boron nitride (BN) [F-43m, cubic], intrinsic-type stacking fault on the (111) plane, under 3% compressive strain along the plane's normal, counting the work against that constant stress / HSE06 on r²SCAN geometries / potential energy offset for electrons across the fault, cation-face side minus anion-face side 0.094 eV
InSb [F-43m], coherent twin boundary on (111), a rotation twin, under 2% compressive biaxial strain in the plane / PBEsol on r²SCAN geometries / potential energy offset for electrons across the fault, cation-face side minus anion-face side -0.007 eV
boron phosphide (BP) [F-43m, cubic], intrinsic-type stacking fault on the (111) plane / LDA on r²SCAN geometries / potential energy offset for electrons across the fault, cation-face side minus anion-face side -0.102 eV
silicon carbide (SiC) [F-43m, cubic], (111) CTB, a rotation twin, under 2% compressive biaxial strain in the plane / PBEsol on r²SCAN geometries / potential energy offset for electrons across the fault, cation-face side minus anion-face side 0.103 eV
indium(III) nitride (InN) [P63mc, hexagonal], (0001) ESF / LDA on r²SCAN geometries / potential energy offset for electrons across the fault, cation-face side minus anion-face side -0.248 eV
beryllium telluride (BeTe) [F-43m, cubic], (111) CTB, a rotation twin / HSE06 on r²SCAN geometries / potential energy offset for electrons across the fault, cation-face side minus anion-face side -0.020 eV
gallium(III) nitride (GaN) [P63mc, hexagonal], (0001) ESF / PBEsol on r²SCAN geometries / potential energy offset for electrons across the fault, cation-face side minus anion-face side -0.267 eV
aluminum antimonide (AlSb) [F-43m, cubic], (111) CTB, a rotation twin, under 2% compressive biaxial strain in the plane / LDA on r²SCAN geometries / potential energy offset for electrons across the fault, cation-face side minus anion-face side -0.001 eV
cadmium selenide (CdSe) [P63mc, hexagonal], intrinsic I_1 fault on the (0001) plane / PBEsol on r²SCAN geometries / potential energy offset for electrons across the fault, cation-face side minus anion-face side -0.022 eV
boron arsenide (BAs) [F-43m, cubic], four-layer hexagonal inclusion on (111), both faces together / PBEsol on r²SCAN geometries / potential energy offset for electrons across the fault, cation-face side minus anion-face side -0.128 eV
gallium(III) arsenide (GaAs) [F-43m, cubic], (111) CTB, a rotation twin / LDA on r²SCAN geometries / potential energy offset for electrons across the fault, cation-face side minus anion-face side -0.004 eV
InAs [F-43m], coherent twin boundary on (111), a rotation twin, under 2% compressive biaxial strain in the plane / LDA on r²SCAN geometries / potential energy offset for electrons across the fault, cation-face side minus anion-face side 0.001 eV
beryllia (BeO) [P63mc, hexagonal], intrinsic I_1 fault on the (0001) plane, under 3% tensile strain along the plane's normal, counting the work against that constant stress / PBEsol on r²SCAN geometries / potential energy offset for electrons across the fault, cation-face side minus anion-face side -0.095 eV
zinc telluride (ZnTe) [F-43m, cubic], intrinsic-type stacking fault on the (111) plane / PBEsol on r²SCAN geometries / potential energy offset for electrons across the fault, cation-face side minus anion-face side -0.022 eV
GaSb [F-43m], intrinsic stacking fault on (111), under 3% tensile strain along the plane's normal, counting the work against that constant stress / HSE06 on r²SCAN geometries / potential energy offset for electrons across the fault, cation-face side minus anion-face side -0.016 eV
aluminum nitride (AlN) [F-43m, cubic], three-layer twin on (111), both faces together / PBEsol on r²SCAN geometries / potential energy offset for electrons across the fault, cation-face side minus anion-face side 0.477 eV
zinc(II) sulfide (ZnS) [P63mc, hexagonal], (0001) intrinsic stacking fault with ...ABABCACA... stacking / HSE06 on r²SCAN geometries / potential energy offset for electrons across the fault, cation-face side minus anion-face side -0.028 eV
AlP [F-43m], coherent twin boundary on (111), a rotation twin / HSE06 on r²SCAN geometries / potential energy offset for electrons across the fault, cation-face side minus anion-face side 0.036 eV
ZnO [P63mc], inclusion of four cubically stacked layers on (0001), both faces together / HSE06 on r²SCAN geometries / potential energy offset for electrons across the fault, cation-face side minus anion-face side -0.377 eV
cadmium(II) sulfide (CdS) [F-43m, cubic], (111) ESF / HSE06 on r²SCAN geometries / potential energy offset for electrons across the fault, cation-face side minus anion-face side 0.078 eV
indium(III) phosphide (InP) [F-43m, cubic], intrinsic-type stacking fault on the (111) plane / LDA on r²SCAN geometries / potential energy offset for electrons across the fault, cation-face side minus anion-face side 0.017 eV
gallium(III) phosphide (GaP) [P63mc, hexagonal], (0001) ESF / HSE06 on r²SCAN geometries / potential energy offset for electrons across the fault, cation-face side minus anion-face side -0.001 eV
aluminum arsenide (AlAs) [F-43m, cubic], intrinsic-type stacking fault on the (111) plane, under 2% tensile biaxial strain in the plane / PBEsol on r²SCAN geometries / potential energy offset for electrons across the fault, cation-face side minus anion-face side 0.064 eV